Computed values

CrB₄ (space group Immm); r2SCAN; calculated density: 4.30 g/cm³; energy relative to competing phases: 9 meV per atom; atomisation energy per atom: 5.91 eV per atom; DOS at EF: 0.08 per eV per atom; vs observed: CrB4 (orthorhombic, Pnnm): density = 4.25 g/cm³
Ru₂BaO₆ (space group P6₃/mcm); r2SCAN; calculated density: 5.39 g/cm³; energy relative to competing phases: -41 meV per atom; atomisation energy per atom: 5.19 eV per atom
Fe₂Cs₄O₃Te₂ (space group P3̄m1); r²SCAN+rVV10; mean atomic volume: 30 Å³ per atom
SbOCl (space group P4/nmm); r²SCAN+rVV10; calculated density: 5.42 g/cm³; atomisation energy per atom: 3.63 eV per atom; vs observed: SbOCl (P21/c): density = 4.36 g/cm³ (single crystal, X-ray density from cell, X-ray diffraction)
NO₃Br (space group Pnma); r²SCAN+rVV10; magnetic moment per atom: 0.0 μB/atom
RuPr₂LiO₆ (space group P2₁/c); r2SCAN (remark: 4f moments left out); magnetic moment per atom: 0.0 μB/atom
CoFeF6 (space group P4/mmm); r²SCAN linear response, Monte Carlo; T_N (linear response): 578 K
PtNiCo₂ (space group I4̄); r2SCAN; magnetic moment per atom: 1.2 μB/atom